{"compound": "Cr1 P1 Pd1", "system": "thin film exposing the (10-10) face, about 11 Å thick, with W for the outermost Cr", "method": "v2-sregTM", "near-Fermi-level density of states (DOS, window half-width ≈ 0.2 eV) [states/eV per atom]": 0.541, "spin polarization near the Fermi level [%]": 16.95, "maximum atom-resolved spin moment [μB]": 3.063}